First-principles data

Al2Fe6C (Fm-3m)
functional: r²SCAN
mass density: 6.42 g/cm^3
ΔE vs. competing phases: 141 meV per atom
E_coh: 4.78 eV atom⁻¹
density of states at the Fermi energy: 0.59 per eV per atom

Ga2S3 (Cmc21)
functional: r2SCAN+rVV10
mass density: 3.00 g/cm^3
ΔE vs. competing phases: 28 meV per atom
E_coh: 3.85 eV atom⁻¹
expt.: Ga2S3 (Cc): density = 3.7 g/cm³, cohesive energy = 3.92 eV per atom (heats of formation)

VSrSi2O6 (C2/c)
functional: r²SCAN
mass density: 4.09 g/cm^3
ΔE vs. competing phases: 6 meV per atom
E_coh: 6.26 eV atom⁻¹

Sr3TeS2 (C2/m)
functional: r2SCAN+rVV10
mass density: 4.15 g/cm^3
ΔE vs. competing phases: 46 meV per atom
E_coh: 4.71 eV atom⁻¹

PtPdRu8 (R3m)
functional: HSE06+D3
mass density: 14.04 g/cm^3
ΔE vs. competing phases: 26 meV per atom

Cs2PbTe2 (P-1)
functional: r²SCAN
mass density: 4.49 g/cm^3
ΔE vs. competing phases: 39 meV per atom
E_coh: 2.69 eV atom⁻¹

Sr3CuAsTe2 (P63/mmc)
functional: r2SCAN+rVV10
mass density: 5.20 g/cm^3
ΔE vs. competing phases: 52 meV per atom
E_coh: 4.10 eV atom⁻¹

PdRhBa2 (P-3m1)
functional: r²SCAN
mass density: 6.71 g/cm^3
E_coh: 3.77 eV atom⁻¹
density of states at the Fermi energy: 0.308 per eV per atom

Bi4Nb8Ta14K (P4/mmm)
functional: r²SCAN
mass density: 11.96 g/cm^3
ΔE vs. competing phases: 14 meV per atom
E_coh: 6.45 eV atom⁻¹
density of states at the Fermi energy: 0.97 per eV per atom

Co3Ge (P63/mmc)
functional: r²SCAN
mass density: 9.18 g/cm^3
E_coh: 4.45 eV atom⁻¹
density of states at the Fermi energy: 0.864 per eV per atom

Ta52GaSe27 (P1)
functional: r2SCAN+D4
mass density: 11.91 g/cm^3
ΔE vs. competing phases: 66 meV per atom
density of states at the Fermi energy: 0.59 per eV per atom

Al8Ir5 (Pm-3m)
functional: r²SCAN
mass density: 9.59 g/cm^3
ΔE vs. competing phases: 62 meV per atom
E_coh: 5.82 eV atom⁻¹
density of states at the Fermi energy: 0.37 per eV per atom

Bi2Hf3N2 (R-3m)
functional: r2SCAN+D4
mass density: 12.74 g/cm^3
ΔE vs. competing phases: 82 meV per atom
density of states at the Fermi energy: 0.31 per eV per atom

Gd3K3O5NH (Cmc2_1)
functional: r²SCAN
mass density: 5.55 g/cm^3
ΔE vs. competing phases: 28 meV per atom
E_coh: 5.18 eV atom⁻¹

V2NiO4 (Imma)
functional: r²SCAN
mass density: 5.16 g/cm^3
ΔE vs. competing phases: 74 meV per atom
E_coh: 5.82 eV atom⁻¹
density of states at the Fermi energy: 0.19 per eV per atom

Ga2GeSiSe2 (R-3m)
functional: r2SCAN+rVV10
mass density: 4.67 g/cm^3
ΔE vs. competing phases: 8 meV per atom
E_coh: 3.83 eV atom⁻¹

Y2UN3 (Immm)
functional: r²SCAN
mass density: 8.64 g/cm^3
ΔE vs. competing phases: 13 meV per atom
E_coh: 6.50 eV atom⁻¹
density of states at the Fermi energy: 0.32 per eV per atom

Al3Ni4Ge (Im-3m)
functional: LDA
mass density: 7.07 g/cm^3
ΔE vs. competing phases: 46 meV per atom
density of states at the Fermi energy: 0.32 per eV per atom

BiCa2Cs2Sb (P4/nmm)
functional: r2SCAN+rVV10
mass density: 4.31 g/cm^3
ΔE vs. competing phases: 0 meV per atom
E_coh: 2.87 eV atom⁻¹

Mg7Si2As2 (Fd-3m)
functional: r2SCAN+rVV10
mass density: 2.57 g/cm^3
E_coh: 3.00 eV atom⁻¹

Lu2AgO4H (P2_1/m)
functional: r²SCAN
mass density: 7.84 g/cm^3
ΔE vs. competing phases: 45 meV per atom
E_coh: 5.73 eV atom⁻¹

RbAlTiO4 (P-1)
functional: r2SCAN+rVV10
mass density: 4.14 g/cm^3
ΔE vs. competing phases: 26 meV per atom
E_coh: 6.06 eV atom⁻¹

Au4Cu20La3Ba (Pm)
functional: GGA-PBEsol
mass density: 10.10 g/cm^3
ΔE vs. competing phases: 42 meV per atom
density of states at the Fermi energy: 0.46 per eV per atom

Ni11Ge3Si3 (Pmn2_1)
functional: r²SCAN
mass density: 8.09 g/cm^3
ΔE vs. competing phases: 35 meV per atom
E_coh: 4.89 eV atom⁻¹
density of states at the Fermi energy: 0.51 per eV per atom